DFT results

r2SCAN+U run on BaCoxMg1−xF4 (x = 0.75) in Cc, monoclinic, chemically disordered alloy finished: average sphere-integrated spin moment magnitude per Co atom = 2.61 μ_B